Computed values

DFT-r2SCAN run on Zr4PtZn3 (Pmm2) finished: mean Bader charge (Zr) = 1.35 e, mean Bader charge (Pt) = -2.03 e, mean Bader charge (Zn) = -1.13 e
r2SCAN+rVV10 run on KPuTeCl2 (Cmcm) finished: field gradient Vzz (Cl) = 3.29 ×10²¹ V/m², field gradient's asymmetry (Cl) = 0.22, quadrupole coupling size (Cl) = 6.50 MHz, highest NQR line (Cl) = 3.28 MHz
DFT-r2SCAN run on YPt2Cu3 (Imm2) finished: interband ε2 (3 eV) = 12, interband ε2 (5 eV) = 7.7
DFT-r2SCAN run on RaPdF6 (R-3m) finished: formation energy = -2.6 eV/atom
DFT-r2SCAN run on PrCu2Si2 (I4/mmm) finished: formation energy = -0.6 eV/atom
r2SCAN+U+rVV10 run on Rb2VI5 (Cm) finished: distance to the next valence band of its spin = 0.16 eV
DFT-r2SCAN run on Ba3Zn5Sc2O11 (F-43m) finished: elastic constant (C11) = 164 GPa, elastic constant (C12) = 89.3 GPa, elastic constant (C44) = 62.8 GPa
DFT-r2SCAN run on Au8In3Ge2 (C2/m) finished: plasma frequency = 4.74 eV, rms Fermi velocity = 7.75 ×10⁵ m/s, resistivity times mean free path = 18.3 ×10⁻¹⁶ Ω m², lowest plasma frequency = 4.44 eV, highest plasma frequency = 4.98 eV, resistivity times mean free path along best axis = 17.7 ×10⁻¹⁶ Ω m²